crystal	symmetry	system	method	remark	result
quartz-type germanium(IV) oxide	-	Al–Si complex (Al_Ge–Si_Ge), charge +1, spin 1, about C1 symmetry, nucleus: Al with 4 O at 1.68 to 1.84 Å, part of the defect, 1.84 Å from the atom with the most spin	DD-PBE0 on HSE06 geometries	the isotropic part lacks core polarization	isotropic component of the aluminum-27 hyperfine interaction -24.7 MHz; b(²⁷Al) = (A_∥ − A_iso)/2 -0.83 MHz
a Si dangling bond (backed by three O) near the interface of SiO2 on Si0.75Ge0.25(110) strained to Si	-	4.3 Å into the amorphous SiO2 from interface 2, total charge 0, reaction: Si-H + NH3 → Si-NH2 + H2	DFT (r2SCAN)	one path at one site in one model; an end point may not be fully relaxed; may include a change elsewhere in the stack; more than one step, with one saddle converged; the path dips below its start; the reactants have a lower arrangement; not checked against measurements	forward barrier height 0.96 eV
single indium adatom at the B-type step edge, with its triangular microfacet, on platinum (111)	-	-	transition-state theory on PBEsol	the same calculation in r2SCAN+rVV10 missed its lab check on barriers	edge-diffusion jump rate per path along the base of the step at 25 °C 1.6e+07 s⁻¹; edge-diffusion jump rate per path along the base of the step at 100 °C 1.6e+08 s⁻¹; edge-diffusion jump rate per path along the base of the step at 250 °C 2.2e+09 s⁻¹; edge-diffusion jump rate per path along the base of the step at 400 °C 9.6e+09 s⁻¹
zinc-blende aluminium arsenide	-	O–Si complex (O_As–Si_Al), charge 0, atom: O with 3 Al at 1.89 Å, part of the defect	HSE06 ΔSCF on r²SCAN geometries	such values missed their lab check; one k-point can split like atoms by about 0.3 eV	O 1s core-level shift with respect to O_As in the +1 charge state -0.68 eV
corundum-type gallium sesquioxide	-	substitutional Cd impurity at the Ga site (Cd_Ga), using elemental reference phases for the atomic chemical potentials	r²SCAN with HSE06 band edges	not checked against measurements	E_form (E_F at midgap) 3.65 eV; equilibrium charge state for a mid-gap Fermi level -1 e
O vacancy with 2 N in place of 2 O beside it near the interface of Al2O3 on Si(001)	-	0.2 Å into amorphous Al2O3 from interface 1, the upper Si(001) face against Al2O3	HISS	one site in one model; includes a wider rearrangement of the stack; not checked against measurements	ΔE of passivation with N2 and O2 molecular references at E_F = E_midgap(Si), negative = exothermic 8.37 eV
In adatom on Rh(111)	-	no chemical reaction with the support	DFT (PBEsol)	the same calculation in r2SCAN+rVV10 missed its lab check	atomic binding energy to the surface, referenced to the atom in vacuum (positive if bound) 3.70 eV
hydroxylated monoclinic HfO2(-111), with 2.3 terminal OH and 2.3 bridging OH per nm²	-	reaction O-Ti(OiPr)3* + H2O → O-Ti(OH)(OiPr)2* + iPrOH (co-reactant's ligand exchange; following O-H* + Ti(OiPr)4 → O-Ti(OiPr)3* + iPrOH; the grafted Ti is bonded to two O of the surface), 1.31 nm² cell	RPBE//r²SCAN+rVV10	r2SCAN+rVV10 missed its lab check on barriers; the barrier may be largely the molecule's release from another site	transition-state energy relative to the adsorbed state 1.66 eV; apparent barrier referenced to separated reactants 1.09 eV; reverse reaction barrier relative to the adsorbed product state 0.20 eV
GaAlSb2	P-4m2	Cr on Al's site, an ordered alloy	r²SCAN+rVV10 with HSE06 band edges	spin-orbit coupling matters here, and is left out; less sure for a partly filled d or f shell; this method missed its lab check	ε(0/-) − E_v 0.60 eV; E_c − ε(0/-) 0.49 eV
reaction HCOOH* → HCO* + OH* on Ru(10-15) precovered with 2.4 Me-amd per nm²	-	1.69 nm² cell, Me-amd: N,N'-dimethylacetamidinate	harmonic transition-state theory on rev-vdW-DF2	this method missed its lab check on clean surfaces' barriers	lg(k_fwd/s⁻¹) at 200 °C 9.9; lg(k_fwd/s⁻¹) at 300 °C 10.2; lg(k_fwd/s⁻¹) at 400 °C 10.5
a-In-Zn-O (cation ratio In:Zn = 1:2)	-	O atom (bonded to 2 In and 1 Zn; 3.77 Å from the defect) at an O vacancy with two H 4.3 Å away (charge 0; as two H on metals; the missing O was bonded to 4 In; the metals nearest to the vacant site are In at 2.2 Å, In at 2.7 Å, In at 2.7 Å, In at 2.9 Å and Zn at 3.0 Å)	DFT (r2SCAN)	such values missed their lab check; a learned potential made the glass; includes a lasting rearrangement of the glass	¹⁷O QCC (C_Q) 4.01 MHz; η_Q 0.08
α-cristobalite SiO2(101) with 4.9 single silanols per nm²	-	gain peak (mostly the O-H stretch of weakly hydrogen-bonded OH bonded to Si; the highest in wavenumber of 3 such) in the infrared difference spectrum (after less before, reacting groups only, field normal to the surface, 20 cm-1 line width) of the step Hf-O-H* + ZrCl4 → Hf-O-ZrCl3* + HCl (earlier: HfCl4 binds at O-H and loses Cl as HCl, then H2O replaces the grafted group's Cl with OH, releasing HCl (three times)), 1.6 nm² cell	r²SCAN+rVV10	not checked against measurements; the product may have lower forms	increase in infrared intensity per cell (equivalent single line of the same height) 11 km/mol